Task: estimate the rev-vdW-DF2 result for the band of the rock of CH2 bonded to C and N (mixed with the rock of CH3 bonded to C; one mode per cell) at the reacting site after the step O-H* + (O)2Hf(NEtMe)2* → (O)3Hf(NEtMe)* + HNEtMe (earlier: Hf(NEtMe)4 binds at O-H and loses NEtMe as HNEtMe, then the grafted group loses NEtMe as HNEtMe to another O-H) on a-SiO2 surface at a coverage of 4.1 OH/nm² (cell covering 1.5 square nanometres) (remark: such values missed their lab check in r2SCAN+rVV10; one small patch, and a learned potential made the glass; the product may have lower forms).
Answer: harmonic wavenumber 769 cm-1